Calculated properties

When Sr2Al2SiO7 (space group P21) is calculated with r2SCAN meta-GGA, the frequency of the highest polar LO mode is 1050 cm⁻¹.
We ran r²SCAN+U on NiMg6O8 (space group No. 225) and found that its frequency of the highest polar LO mode is 688 cm⁻¹.
We ran r²SCAN and r²SCAN+rVV10 on ScMgYSe4 (space group No. 74) and found that its frequency of the highest polar LO mode is 312 cm⁻¹.
We ran r2SCAN meta-GGA on MgH2Se2O6 (space group No. 14) and found that its frequency of the highest polar LO mode is 3043 cm⁻¹.